{"compound": "Ca3AuN", "space_group": "Pm-3m", "method": "r2SCAN+rVV10", "formation energy per atom [eV per atom]": -0.9}
{"compound": "BaCu4S3", "space_group": "P4/mmm", "method": "r2SCAN", "formation energy per atom [eV per atom]": -0.7}
{"compound": "orthorhombic strontium osmium oxide SrOsO5", "space_group": "Pbcm, no. 57", "method": "r2SCAN+rVV10", "formation energy per atom [eV per atom]": -1.7}
{"compound": "monoclinic InIO5", "space_group": "C2/c, no. 15", "method": "HSE06+D3", "formation energy per atom [eV per atom]": -0.6}